formula  symmetry  system  theory  median mean free path Λ of thermal energy carriers [nm]  thermal-conductivity-weighted median phonon group velocity [km/s]  median lifetime of heat-carrying phonons [ps]
Ba4Ir3NbO12  R-3m  at 300 K  r2SCAN meta-GGA  21  2.3  9.3
Ba2La2Mn4O11  Cmmm, #65  at 300 K  r2SCAN+U  38  3.1  11
Ga2Mg2S5  P-3m1, #164  at 600 K  r2SCAN+rVV10  18  2.8  6.8
Ba2Zr7O16  R-3  at 600 K  r2SCAN meta-GGA  16  3.5  4.0
AsB2P  I-42d, #122  at 600 K  r2SCAN meta-GGA  290  4.7  64
Ga2GeSe  I-42d, #122  at 600 K  r2SCAN meta-GGA  39  2.2  17
GeSe4Sn  P-42c, #112  at 600 K  r2SCAN+rVV10  10  1.5  5.8
AgInSe4Sn  I-4, #82  at 600 K  r2SCAN+rVV10  29  1.6  15
calcite-type cadmium(II) carbonate  -  at 600 K  r2SCAN meta-GGA  7.1  2.4  2.8
dialuminum triselenide  P3m1, #156  at 300 K  r2SCAN+rVV10  35  2.6  12
S2TeZn3  Cc, #9  at 300 K  r2SCAN meta-GGA  220  2.3  92
S2Se2Sn3  C2/m, #12  at 300 K  r2SCAN+rVV10  17  1.6  11